According to optB86b-vdW, In2AlGaP2Sb2 in Cm (remark: doubtful: it includes the strain energy of another functional's geometry) has a ΔH_mix relative to InAlPSb (Cm) and InGaPSb (Cm) of -6.548 meV per atom.